- HfGeO4 (hafnium germanate) (Cmmm), (100) plane strained biaxially by -3.6%: r²SCAN strong-absorption edge at α = 10 × 10⁴ cm⁻¹ 5.664 eV, optical reflectivity at a wavelength of 589 nm 12.32 %, index of refraction n for 589 nm light 2.082, k at 589 nm 0.000, k at 193 nm 0.456